We ran ωB97M-V without VV10//ωB97X-D3(BJ) on gaseous RuS2 (name: ruthenium disulfide) (remark: a ground state's spin is unsure) and found that its μ is 1.92 D.

We ran HSE06-D3(BJ) on r2SCAN+rVV10 geometries on one C atom on suspended graphene with a hexagonal hexavacancy whose 6 edge carbons are substituted with N (remark: barely checked against measurements) and found that its binding energy E_b at the lowest-energy site (with respect to the isolated atom, positive for binding) is 4.03 eV.

When the reaction [C4H9O3P]H* + MoO2Cl2 → [C4H9O3P]MoO2Cl* + HCl at a full inhibitor layer of butylphosphonic acid (bound by BuPO3H2 + OH* → PC4H10O3* + H2O; 3.4 per nm²) on a-SiO2 slab with 4.1 surface OH per nm² (1.45 nm² slab cell, gas phase at 10 Pa) is calculated with transition-state theory on r2SCAN+rVV10 (remark: not checked against measurements; one patch of a glass that a learned potential made; the slab has a lower form; with estimated vibrations), the Arrhenius parameter E_a for the rate constant from the adsorbed state at 400 °C is 0.46 eV, the base-10 logarithm of the Arrhenius A factor for reaction from the adsorbed precursor state in s⁻¹ at 400 °C is 13.2, the lg(k/s⁻¹) for the reaction starting from the adsorbed state, 400 °C is 9.8 and the log10 of the probability of reaction per gas-surface collision at 400 °C is -1.6.

We ran ωB97M-V//ωB97X-D3(BJ) on the dipolar dissociation (DD) channel e⁻ + TeOBr2 → O⁻ + [TeBr2]⁺ + e⁻ (gas phase) (remark: not checked against measurements) and found that its thermodynamic threshold energy at 0 K is 10.50 eV.

When a S substitutional on Cu in θ-CuAl2 (I4/mcm) is calculated with RPBE (remark: not checked against measurements), the lowest eigenvalue of the elastic dipole tensor (positive for lattice expansion) is 2.8 eV, the middle principal value of the elastic dipole tensor P_ij (positive = expands the crystal) is 5.4 eV and the P_1 (elastic dipole principal values ordered P_1 ≥ P_2 ≥ P_3, positive for dilatation of the crystal) is 8.1 eV.

When interstitial Cl in a TiN(001)/a-HfO2/TiN(001) stack with an excess of 5.2 O per nm² (interface 1, 2.3 Å from the electrode's surface plane, 8.6×10¹³ /cm²) is calculated with DFT-PBEsol (remark: one site in one model; the defect moves or rebonds away from this site; includes a wider rearrangement of the stack; only its sign was checked against measurements), the change in electron barrier height, ΔΦ_B,n (positive = higher EWF) is -0.16 eV.

We ran DLPNO-CCSD(T)/CBS//B3LYP-D4 plus ωB97M-V/SMD solvation on the aqueous cleavage of the Si-O bond of Si(CH3)2F-OSiH3 (a cluster model of a low-k organosilicate) by HF (3 further explicit waters, etchant at 1 mol/L, associative path) (remark: this method missed its lab check) and found that its maximum Gibbs energy rise from the reactants or any minimum to a later transition state at 25 °C is 80.1 kJ mol⁻¹ and its log10 of the Eyring rate constant per bond (s⁻¹) at 25 °C and 1 M etchant is -1.2.

We ran DD-PBE0 on HSE06 geometries on a complex of Au on a lattice site and N on a lattice site in Si (charge 0, spin 1, about C3v symmetry, nucleus: Au with 3 Si at 2.41 Å, part of the defect and with the most spin) (remark: the ground state is unsure) and found that its integrated spin magnetization in the atom's Voronoi volume is 0.369 electrons.

When the vapor-phase elimination of atomic O from VOCl3 to give VCl3 is calculated with ωB97M-V//ωB97X-D3(BJ) (remark: not checked against measurements; unsure, as CCSD(T) disagrees), the 0 K bond dissociation energy is 5.06 eV.

We ran transition-state theory on HSE06-D3(BJ)//r2SCAN+rVV10 on the reaction Mo(MeCp)(CO)2(NO) → Mo(MeCp)(CO)(NO)* + CO (Mo(MeCp)(CO)2(NO) = dicarbonyl(methylcyclopentadienyl)(nitrosyl)molybdenum) at a full inhibitor layer of acetic acid (bound by AcOH + OH* → C2H3O2* + H2O; 5.4 per nm²), less one molecule per cell, on amorphous Al2O3 with 7.2 OH per nm² (1.11 nm² cell, gas at 10 Pa) (remark: not checked against measurements; one patch of a glass that a learned potential made; the reference layer relaxed to a lower form; the slab has a lower form; with estimated vibrations) and found that its log10 of the site-normalized net reaction rate in s⁻¹ at 150 °C, with competing channels neglected is -30.3, its log10 of the site-normalized net reaction rate in s⁻¹ at 250 °C, with competing channels neglected is -25.0 and its log10 of the site-normalized net reaction rate in s⁻¹ at 350 °C, with competing channels neglected is -21.4.

We ran RPBE + dilute-defect thermodynamics with r2SCAN vibrations on the Li self-interstitial in cubic Al3Li (Pm-3m) (non-split, open-site interstitial, lowest E_f of those found) (remark: not checked against measurements) and found that its log10 of the equilibrium defect concentration per lattice site at 400 °C in the stoichiometric crystal is -14.9, its log10 of the equilibrium defect concentration per lattice site at 400 °C with 0.2 at.% excess Al is -14.9 and its log10 of the equilibrium defect concentration per lattice site at 400 °C with 0.2 at.% excess Li is -14.8.

When interstitial O in amorphous In-Zn oxide (In:Zn = 1:1) (at a site where it rests at charge 0 as a peroxide ion, with O bonded to Zn at 2.02 Å, In at 2.24 Å, and O bonded to In at 2.19 Å, In at 2.32 Å) is calculated with DFT-r2SCAN (remark: a learned potential made the glass; not checked against measurements, and a related check on crystals missed; one site in one model; includes a lasting rearrangement of the glass), the E(-2/0) - E_VBM is 0.56 eV.

When a free-standing (001) film of 4 cation layers cut from polar orthorhombic (Pca21) HfO2 (polar axis c, 1×2 cell, with 1 × (O²⁻ added on the positive face and O²⁻ taken off on the negative face) per 52 Å² cell, faces named by its polarization as cut) is calculated with LDA on r2SCAN+rVV10 geometries (remark: not checked against measurements; the film left that phase as it relaxed, and what it became depends on the search), the slab energy in excess of the bulk crystal divided by the total area of both surfaces is 1.908 J m-2, the ΔE_tot w.r.t. the bulk P21/c phase is 828.5 meV per cation and the ΔE_vac (P+ surface minus P− surface) is 0.28 eV.

We ran DFT-PBEsol on C atoms randomly occupying interstitial sites in cubic NiAl (Pm-3m) (defect-to-lattice-site ratio 11.8:100, DFT site search used to set the initial position) (remark: the interstitials may not be on their most stable site; many interstitials left their starting site; the lattice partly rebuilt itself on relaxing; a cell changed shape, which a film might not allow; not fully relaxed) and found that its typical spacing from one carbon atom to the closest other carbon atom is 3.24 Å, its typical separation of C from its nearest Al neighbour is 1.96 Å, its typical separation of C from its nearest Ni neighbour is 1.94 Å, its typical spacing from one aluminum atom to the closest other aluminum atom is 2.70 Å, its typical separation of Al from its nearest Ni neighbour is 2.40 Å and its typical spacing from one nickel atom to the closest other nickel atom is 2.64 Å.

We ran r2SCAN on r2SCAN+rVV10 geometries on an Gd_Hf–V_O pair at the 180° domain wall lying in the (010) plane of the polar o-phase (Pca2₁) of Hf0.5Zr0.5O2 (charge state +1, 3-fold O site, defect positions (0, 0, 0) and (0.25, -0.25, 0.25) in the cell of the nonpolar parent phase, alternating cation layers along c, tetragonal pattern and polar-layer registry preserved, 1 defect/53 Å² of wall) (remark: not checked against measurements; uncorrected for its images' field, which can attract the wall) and found that its absolute energy difference between the two domains is 0.073 eV.

When the gas-phase ion-pair formation e⁻ + SiCl3(dmp) → SiCl3⁻ + dmp⁺ (rearranged) + e⁻ (dmp: 3-dimethylaminopropyl) is calculated with r2SCAN-D4//ωB97X-D3(BJ) (remark: not checked against measurements), the thermodynamic threshold energy at 0 K is 6.01 eV.

We ran ωB97M(2)//PBE0-D3(BJ) on the gas-phase reaction Ta((CH3)3CN)(N(CH3)2)3 → Ta((CH3)3CN)(CH3NCH2)(N(CH3)2) + HN(CH3)2 (remark: not checked against measurements) and found that its reaction enthalpy at 298 K is 268.1 kJ mol⁻¹.

When gaseous InMe(OEt)⁻ (anion of: ethoxo(methyl)indium) is calculated with ωB97M-V//ωB97X-D3(BJ), the multiplicity of the electronic ground state is 1.

When Ce-doped Pca21 HfO2, 6.25% of cation sites, with (010)-layered dopants occupying adjacent cation planes in sequence (no external stress, supercell composition Hf30Ce2O64) is calculated with DFT-r2SCAN, the a-axis lattice constant is 5.269 Å, the b is 5.059 Å and the cell parameter c is 5.087 Å.

When LuRh2 Laves phase (DFT-r2SCAN optimised crystal structure) is calculated with LAK, the ballistic conductance per unit area across the (001) plane is 0.501 ×10¹⁵ S/m², the ballistic conductance per unit area across the (110) plane is 0.504 ×10¹⁵ S/m² and the ballistic conductance per unit area across the (111) plane is 0.489 ×10¹⁵ S/m².

When a Zr substitutional on Ge in zinc blende Ge0.5Si0.5 (ordered host, charge-neutral defect with zirconium relaxed off-center) is calculated with DFT-r2SCAN, the zirconium–silicon separation (3 closest Si atoms neighbouring Zr or its initial position) is 2.55 Å, the Zr–Si bond-stretching force constant k (3 closest Si among the neighbours of Zr and of its original site) is 9.6 eV/Å², the interatomic distance between Zr and the 4th nearest of the silicon atoms neighboring it or its starting position is 2.86 Å and the Zr–Si bond-stretching force constant (4th closest Si atom among the neighbours of Zr and of its original site) is 3.5 eV/Å².

We ran PBE0-D3(BJ)//ωB97X-D3(BJ) on gaseous RuCpEt(CO) (name: carbonyl(cyclopentadienyl)(ethyl)ruthenium) (remark: not checked against measurements) and found that its VIE is 7.48 eV, its adiabatic ionisation potential (AIP) is 7.03 eV, its adiabatic electron affinity including structural rearrangement of the anion is 0.68 eV and its VDE (rearranged anion) is 1.74 eV.

We ran PBEsol + non-self-consistent spin-orbit coupling on rescaled r2SCAN geometries on cubic RuAl (Pm-3m) (remark: not checked against measurements) and found that its area-normalized bulk ballistic conductance G_bal/A along [1-10] at 300 K is 1.34 ×10¹⁵ S/m².

We ran a collision-limit estimate on ωB97M(2)//PBE0-D3(BJ) on the gas-phase reaction BF2Cl → BFCl + F (remark: not checked against measurements) and found that its log10 k_∞ (s⁻¹), upper bound, 200 °C is -59.5, its log10 k_∞ (s⁻¹), upper bound, 300 °C is -46.1 and its log10 k_∞ (s⁻¹), upper bound, 400 °C is -36.6.

When LaAl (Cmcm) (r2SCAN structure, axes c < b < a) is calculated with DFT-r2SCAN, the resistivity–mean free path product for transport along a, constant-λ approximation is 53.8 ×10⁻¹⁶ Ω m², the (ρ₀λ)_b, constant mean free path is 35.8 ×10⁻¹⁶ Ω m², the ρλ along the c axis at constant λ is 25.7 ×10⁻¹⁶ Ω m² and the ρ_0λ from the directionally averaged conductivity in the constant-mean-free-path approximation is 35.1 ×10⁻¹⁶ Ω m².

When solid Ni(C7H14NS2)2 (C7H14NS2 has SMILES CCCN(CCC)C(=S)[S-]) (P-1 molecular crystal, primitive cell of 2 formula units, disorder represented by an ordered model) is calculated with rev-vdW-DF2 (remark: this method missed its lab check on differences between like compounds; this functional's sublimation energies depend on the pseudopotentials), the vibrationless sublimation energy Δ_subE at 0 K is 184.7 kJ mol⁻¹, the heat of sublimation at 298 K is 181.4 kJ mol⁻¹, the cohesive energy of the crystal relative to unrelaxed molecules is 193.1 kJ mol⁻¹ and the negative of the monomer deformation energy in the crystal (−E_def) is -8.4 kJ mol⁻¹.

When Ru on Zn's site in wurtzite ZnO (P63mc) (charge +3, spin 1/2, about Cs symmetry, nucleus: O with 3 Zn at 1.96 to 1.99 Å and 1 Ru at 2.08 Å, 2.08 Å from the atom with the most spin) is calculated with DD-PBE0 on HSE06 geometries, the isotropic ¹⁷O HFCC is 3.29 MHz, the anisotropic ¹⁷O hyperfine coupling constant b (A∥ = a + 2b) is -1.72 MHz, the electric quadrupole interaction constant eQV_zz/h of O-17 is -2.18 MHz and the integrated spin magnetization in the atom's Voronoi volume is 0.004 electrons.

When an O atom (bonded to 2 Ga and 2 Zn; 2.94 Å from the defect) at an O vacancy holding one H (charge +1; as H on metal; the missing O was bonded to 1 In, 1 Ga and 2 Zn; nearest metals Ga at 1.9 Å, Zn at 2.0 Å, In at 2.5 Å, Zn at 2.6 Å and Zn at 3.3 Å) in amorphous mixed oxide of indium, gallium and zinc in the atomic proportions 1:1:4 is calculated with DFT-r2SCAN (remark: such values missed their lab check; a learned potential made the glass), the ¹⁷O quadrupolar coupling constant C_Q is 2.73 MHz and the quadrupole asymmetry parameter η is 0.79.

When the gas-phase dissociative electron attachment e⁻ + Si(OH)(OtBu) → Si(OtBu) + OH⁻ is calculated with r2SCAN-D4//ωB97X-D3(BJ) (remark: not checked against measurements), the thermodynamic threshold energy at 0 K is 3.53 eV.

We ran DFT-HSE06 on Rh on Ga's site in InGaZnO4 (P2/m) (Ga and Zn ordered in rows, charge +1, spin 1/2, about Cs symmetry, nucleus: Zn with 4 O at 1.96 to 2.06 Å, 3.42 Å from the atom with the most spin, mean of 2 alike) (remark: the isotropic part lacks core polarization) and found that its a_iso(⁶⁷Zn) is 4.21 MHz and its Zn-67 anisotropic HFCC A_dip (A∥ = A_iso + 2A_dip) is 0.99 MHz.

When hydrogen interstitial in the subsurface region of Ru(0001) (H adlayer at 10.5 at./nm² (6 at./cell), most weakly held atom buried at its energetically preferred site 2.15–4.3 Å down, rest of the layer still on the surface) is calculated with rev-vdW-DF2, the lowest of three vibrational eigenfrequencies with only the H atom free to move is 868 1/cm, the H vib. freq. (fixed host, 2nd highest of 3 modes) is 958 1/cm and the ν_max(H) (highest of 3 modes, fixed host) is 970 1/cm.

We ran r2SCAN+rVV10 on an antipolar o-ZrO2 (100) film (Pbca, freestanding, 6 cation layers thick) (+3% biaxially strained bare slab, indexed to a 10.1 × 5.3 × 5.1 Å cell) (remark: not checked against measurements; it may have no barrier to the lower form; only metastable; the k-mesh can miss a band edge) and found that its ionisation energy (mean of both faces) is 7.43 eV, its electron affinity averaged over both surfaces is 3.65 eV and its calculated VBM–CBM gap (counting any surface states) is 3.78 eV.